First-principles data

crystal, space group, system, method, result, experiment
FePt3, I4/mmm, -1.5% biaxial strain parallel to (001), GGA-PBEsol, density of states within about 0.2 eV of the Fermi level 1.118 states/eV per atom; mean Fermi velocity 2.872 10⁵ m/s; spin polarisation near the Fermi level -13.54 %; largest spin moment on one atom 3.049 μB; orbital moment of the most magnetic element 0.097 μB; energy relative to the unstrained cell 6.403 meV/atom, "unstrained FePt3 (Cu3Au type, Pm-3m): ordered moment 3.3 μB (for Fe, 0 K, saturation moment)"
La2PdCdSb2O2, P-4m2, on the lattice of La2PdZnSb2O2, r²SCAN, density of states within about 0.2 eV of the Fermi level 0.287 states/eV per atom, -
Mg2Sc6O, Fm-3m, "-3.6% biaxial strain in (001), no Poisson relaxation", LDA, density of states within about 0.2 eV of the Fermi level 1.125 states/eV per atom, -
Ni7Pb, P-6m2, -, GAM, density of states within about 0.2 eV of the Fermi level 1.679 states/eV per atom; spin polarisation near the Fermi level -76.43 %; largest spin moment on one atom 0.799 μB, -
CoNi4Cu3, Cmm2, -, r²SCAN, density of states within about 0.2 eV of the Fermi level 0.957 states/eV per atom; spin polarisation near the Fermi level -68.02 %; largest spin moment on one atom 1.969 μB, -
Mo3PtB4, Pmmm, -, AM05, density of states within about 0.2 eV of the Fermi level 0.483 states/eV per atom, -
Pt6ZnSb, P4/mmm, -2.4% biaxial strain in the (001) plane, TM, density of states within about 0.2 eV of the Fermi level 0.524 states/eV per atom, -
Ba2TaO4, I4/mmm, +0.8% uniaxial strain along [001], r²SCAN, "density of states within about 0.2 eV of the Fermi level 0.306 states/eV per atom; energy relative to the unstrained cell 0.593 meV/atom; uniaxial stress, positive in tension 1.301 GPa", -
Ta2Ru5Co, P4/mmm, +1.5% biaxial strain parallel to (100), BEEF-vdW, density of states within about 0.2 eV of the Fermi level 1.185 states/eV per atom, -
Nb5Pb, Cmmm, -0.5% biaxial strain parallel to (010), GGA-PBEsol, "density of states within about 0.2 eV of the Fermi level 0.828 states/eV per atom; energy relative to the unstrained cell 0.714 meV/atom; mean in-plane stress, positive in tension -1.295 GPa", -
CoAl6Ge2, P-6, "-4.5% uniaxial strain along [11-20], other dimensions held", r²SCAN, "density of states within about 0.2 eV of the Fermi level 0.302 states/eV per atom; energy relative to the unstrained cell 15.43 meV/atom; uniaxial stress, positive in tension -6.900 GPa", -
MgCu2-type ZrW2, -, -, optB88-vdW, density of states within about 0.2 eV of the Fermi level 0.464 states/eV per atom, -
GdH3, P63/mmc, -2% biaxial strain parallel to (0001), GGA-PBEsol, "density of states within about 0.2 eV of the Fermi level 0.040 states/eV per atom; spin polarisation near the Fermi level 29.82 %; largest spin moment on one atom 6.796 μB; energy relative to the unstrained cell 7.013 meV/atom; mean in-plane stress, positive in tension -5.655 GPa", -
Pt2AgAuGa4, Pm, -, HSE, density of states within about 0.2 eV of the Fermi level 0.210 states/eV per atom, -
HfV2N2, Immm, -, r2SCAN+SOC, density of states within about 0.2 eV of the Fermi level 0.598 states/eV per atom, -
La2CoSiGe, Cm, "-2.4% [100] uniaxial strain, lateral dimensions fixed", GGA-PBEsol, "density of states within about 0.2 eV of the Fermi level 0.801 states/eV per atom; energy relative to the unstrained cell 4.831 meV/atom; uniaxial stress, positive in tension -3.019 GPa", -